DFT results

[r2SCAN] InGaZnO4 quenched into the amorphous state at 3 K ps⁻¹, In atom (with a share of the trapped electrons; neighbours O at 2.10, 2.19, 2.22 and 2.27 Å; nearest metal Ga at 2.71 Å; 1.64 Å from the defect) at an O vacancy holding one H (charge -1; as H on metal; the missing O was bonded to 1 In and 2 Ga; nearest metals Ga at 1.6 Å, In at 1.6 Å, Ga at 2.2 Å, In at 3.1 Å and Ga at 3.6 Å) (remark: such values missed their lab check, which had only other elements; a learned potential made the glass; metals trap two of the electrons, and in HSE06 such forms are almost never as stable as charge +1): nuclear quadrupole interaction constant C_Q(¹¹⁵In) = -138 MHz, asymmetry η_Q of the quadrupole coupling tensor = 0.77